Simulation summary

At the hybrid DFT (HSE06) level, Mg2ZnCd3Se2Te4 in C2 (remark: doubtful: it includes the strain energy of another functional's geometry) shows an energy of mixing from MgZn2SeTe2 and MgCd2SeTe2 in the Imm2 structure of 1.635 meV/atom.